When GePTe3 in No. 148 (-3% biaxial strain in the (0001) plane) is calculated with r²SCAN+D3(BJ) (remark: doubtful: it relaxed to a cell whose proportions differ from the given one's by over 8%), the lowest q = 0 optical phonon frequency ν_opt (minus sign if imaginary) is 19.12 cm⁻¹.